With r2SCAN, we obtain for Li3AlGeO5 in Pna21 an abs(CQ) for Ge of 45.5 MHz and a maximum germanium nuclear quadrupole resonance (NQR) frequency of 7.16 MHz.

Calculations on NiPt4Cu3 in I4/mmm with r2SCAN yield a D(EF) with spin-orbit interaction of 0.71 per eV per atom and a SOC-corrected cohesive energy of 4.74 eV per atom.

Calculations on RbNbAs2O8 in C2/m, monoclinic with r2SCAN shifted to the HSE06 gap yield an optical absorption edge at 1 μm⁻¹ (direct transitions only) of 4.34 eV, a calculated onset–gap separation (E_onset − E_gap) of 0.21 eV, an optical absorption edge at 10 μm⁻¹ (direct transitions only) of 4.96 eV, an α_dir(589 nm) of 0.00 per μm and an ideal solar cell efficiency for a 0.5 μm thick absorber with direct absorption only of 0.0 %.

With r2SCAN+rVV10 shifted to the HSE06 gap, we obtain for ZnCd2Se3 in Imm2, orthorhombic a n (E ∥ a, λ = 589 nm) of 2.71, a n (E ∥ b, λ = 589 nm) of 2.74 and a nc(589 nm) of 2.75.

With r2SCAN, we obtain for ordered BaIn0.5Al3.5 in P-4m2, tetragonal a C11 of 90.3 GPa, a C12 of 29.0 GPa, a C13 of 30.7 GPa, a C33 of 112 GPa, a C44 of 38.0 GPa and a C66 of 36.0 GPa.

With r2SCAN, we obtain for SnZnTi4 in C2/m, monoclinic a C46 of 5.5 GPa.

Calculations on Mo2W3Nb in Imma, orthorhombic with r2SCAN yield a C44 of 110 GPa, a C55 of 160 GPa and a C66 of 114 GPa.

With r2SCAN, we obtain for In4Au3Ba in P4/mmm, tetragonal (remark: metallic, and in good metals electrons carry most of the heat) a bulk/shear modulus ratio of 2.79, a longitudinal acoustic velocity of 3.15 km/s, a transverse sound velocity of 1.55 km/s, a mean sound speed of 1.74 km/s, a Debye temperature of 177 K and a minimum phonon thermal conductivity of 0.40 W/m·K.

Calculations on TiRbSeS2 in P-1, triclinic with r2SCAN+rVV10 yield a hole effective mass at 18° from the normal to the ab plane of 0.58 m_e, an effective hole mass along a direction 4 degrees from the crystallographic b axis of 1.4 m_e and an effective hole mass 22° away from the [10−1] direction of 49 m_e.

With r2SCAN, we obtain for Pt2Ca2Sr3 in C2/m, monoclinic a shortest Ca–Pt bond length of 2.88 Å and a shortest Sr–Pt bond length of 3.16 Å.

With r2SCAN, we obtain for HgKCsO2 in I4mm, tetragonal an atomic volume of 25 Å^3/atom.

Calculations on W2CuCl10 in P-1, triclinic with r2SCAN+U+rVV10 yield a shortest Cu–Cl bond length of 2.29 Å and a shortest W–Cl bond length of 2.29 Å.

Calculations on Pd5Hf in C2/m, monoclinic with r2SCAN yield a mean Bader atomic volume of hafnium of 12.3 Å3 and a mean Bader atomic volume of palladium of 16.2 Å3.

With r2SCAN, we obtain for the 119Sn Mössbauer spectrum of Rh4SnGe3 in Pm a tin isomer shift referenced to SnO2 or CaSnO3 of 1.72 mm/s, a quadrupole splitting (QS) at the Sn site of 0.93 mm/s, a principal EFG component Vzz at the Sn site of -11.1 ×10²¹ V/m² and a Sn quadrupolar asymmetry parameter ηQ of 0.28.

With r2SCAN, we obtain for ZnNb8 in I4/mmm, tetragonal a real dielectric function ε1(633 nm) of -10 and an absorptive part ε2 of the complex permittivity for 633 nm light of 25.

Calculations on LiScF4 in I41/a with r2SCAN yield an energy difference between the first and second conduction bands of 0.00 eV, a hole effective mass mh* of 5.0 m_e, a DOS effective mass m*_DOS (holes) of 14 m_e, an effective valence band density of states (300 K) of 1.4e+21 per cm³ and an energy separation between the two highest valence bands of 0.00 eV.

Calculations on MgRh2Ga5 in Immm with r2SCAN yield an average Bader charge of Mg of 1.59 e, an average Bader charge of Rh of -1.21 e and an average Bader charge of Ga of 0.17 e.

With r2SCAN + spin-orbit coupling, we obtain for PdBi4O7 in C2/m, monoclinic a spin-orbit-induced spin splitting in the valence band of 0.00 meV, an α (VB spin splitting) of 0.00 eV Å, a spin-orbit-induced spin splitting in the conduction band of 0.00 meV and a spin-splitting coefficient α for conduction electrons of 0.00 eV Å.

With HSE06, we obtain for BaCN2 in Pnma a calculated band-gap energy of 4.4 eV.

Calculations on AlCa2Ba in P4/mmm, tetragonal with r2SCAN yield a plasma frequency of 3.26 eV, a r.m.s. Fermi speed of 4.83 ×10⁵ m/s, a ρ·λ of 24.9 ×10⁻¹⁶ Ω m², a lowest plasma frequency ωp of 1.07 eV, a ħω_p (max) of 3.92 eV and a resistivity scaling figure of merit ρλ for the best axis of 17.4 ×10⁻¹⁶ Ω m².

Calculations on Zr5Ru4Ag in P4/mmm with r2SCAN yield a calculated band-gap energy of 0.0 eV.

Calculations on C10H6CuN6O8 in P-1, triclinic with r2SCAN+rVV10 yield an average Bader charge of Cu of 1.21 e, an average Bader charge of C of 0.55 e, an average Bader charge of O of -0.84 e, an average Bader charge of N of -0.17 e and an average Bader charge of H of 0.16 e.

Calculations on BaSb2B2O7 in R32, rhombohedral with r2SCAN yield a C11 of 184 GPa, a C12 of 70.4 GPa, a C13 of 47.5 GPa, a C33 of 94.5 GPa, a C44 of 22.4 GPa and a C14 of 6.1 GPa.

With r2SCAN, we obtain for Sn2AuY2 in C2/m, monoclinic an atomic volume of 25 Å^3/atom.